formula, space group, system, functional, result
Ca3SiO, "Imma, orthorhombic", "P-for-Si substitution, 1 out of 8", r²SCAN, lattice constant a 6.622 Å; lattice constant b 9.361 Å; length of lattice vector c 6.650 Å; average bond length at the dopant site (12 nearest neighbors) 3.341 Å; relative variation of the volume per atom -0.632 %
VPtS4, "C2/m, monoclinic", -, r2SCAN+D3(BJ), lattice constant a 12.35 Å; lattice constant b 3.414 Å; length of lattice vector c 11.92 Å
B11 TiAu, P4/nmm, "Zn substituting for Au, 1 in 16", r²SCAN, lattice constant a 3.315 Å; length of lattice vector c 6.091 Å; average bond length at the dopant site (14 nearest neighbors) 2.965 Å; relative variation of the volume per atom -0.545 %
Y3Ir2Ga9, "C2/m, monoclinic", -, r²SCAN, lattice constant a 13.06 Å; lattice constant b 9.432 Å; length of lattice vector c 4.233 Å